First-principles data

| Crystal | Space group | System | Theory | Calculated band gap [eV] |
|---|---|---|---|---|
| V3Ti | P4/nmm, No. 129 | (001)-oriented surface, 12.5 Å film | BEEF-vdW | 0.00 |